Calculated properties

TaNb2C3 (space group Cm, monoclinic) by PET-MAD-S 1.6 (machine-learned potential) => bulk modulus B 230 GPa
Hf4ZrTa5Si6 (space group P3, trigonal), under biaxial strain of +2.4% in the (0001) plane by DFT-PBEsol => electronic DOS in a window of about ±0.4 eV centered on the Fermi energy 0.647 states/eV per atom, strain-induced change in total energy 23.79 meV per atom, average of the two in-plane principal stresses (tension taken as positive) 9.054 GPa
YFe4Co3O12 (space group Im-3, cubic) by DFT (r2SCAN) => magnetic moment 0.20 μB/atom
HgGeF6 (space group P4/mmm, tetragonal) by DFT (r2SCAN) => calculated electronic band gap 0.00 eV
Eu3B2Se6 (space group C2/c) by PBE+U => magnetic moment 1.91 μB/atom
cubic GaP by PBEsol+D3(BJ) => calculated electronic band gap 1.48 eV; vs measured: band gap = 2.26 eV (approximate)
LaSi (space group Cmcm), on the lattice of YbSi by r2SCAN+D4 => electronic DOS in a window of about ±0.2 eV centered on the Fermi energy 0.704 states/eV per atom, average band velocity magnitude at EF 3.782 10⁵ m/s
LiYTe2 (space group R-3m, rhombohedral), cell parameters taken from LiSbTe2 by DFT-PBEsol => mean NN distance 2.997 Å, mean Y-site bond distance (CN = 6) 3.047 Å
TiVGe2 (space group Cmmm, orthorhombic) by DFT-PBEsol => formation energy per atom -0.34 eV/atom
MgCd2Co3O6 (space group P3m1) by DFT-PBE => ρ 5.360 g/cc, mean NN distance 2.003 Å, a-axis lattice constant 3.347 Å, unit-cell parameter c 16.67 Å, mean Co-site bond distance (CN = 4) 1.998 Å
La2MoO6 (space group P-31m, trigonal) by PET-OMat-S (machine-learned potential) => bulk modulus B 142 GPa
Pb2HfTiO6 (space group P4/mmm, tetragonal) by DFT-PBEsol (remark: doubtful) => me* 0.73 m_e
TaMoC2 (space group P-3m1, trigonal) by DFT-PBE => bulk modulus B 321 GPa
TaMoS3Se (space group P3m1, trigonal) by rSCAN => electronic DOS in a window of about ±0.2 eV centered on the Fermi energy 0.416 states/eV per atom
CaSrTi2O6 (space group Amm2, orthorhombic), under biaxial strain of -3% in the (001) plane by r2SCAN+D3(BJ)-ATM => average volume per atom 11.2 A^3/atom
AuBiAsI (space group R3m, rhombohedral) by SevenNet-0+D3(BJ) (machine-learned potential) (remark: without LO-TO splitting) => highest phonon wavenumber at q = 0 (without LO–TO splitting) 250 cm⁻¹